DFT results

* hydroxylated wurtzite ZnO(0001), with 5.6 bridging OH per nm², adsorbed product of the step O-H* + GaCl3 → O-GaCl2* + HCl, coverage 0.92 per nm²: r²SCAN on r²SCAN+rVV10 geometries (remark: the slab has an unscreened polarization field; the product may have lower forms) ΔVL on adsorption with respect to the adsorbate-free substrate 1.64 eV
* monoclinic HfO2 (-111) surface after fluorination (18.3 × 10¹⁴ F atoms/cm²), intact adsorbed CHF3, surface coverage 0.76 nm⁻²: r²SCAN on r²SCAN+rVV10 geometries (remark: the surface is metastable, as it has a lower form) ΔVL on adsorption with respect to the adsorbate-free substrate -0.27 eV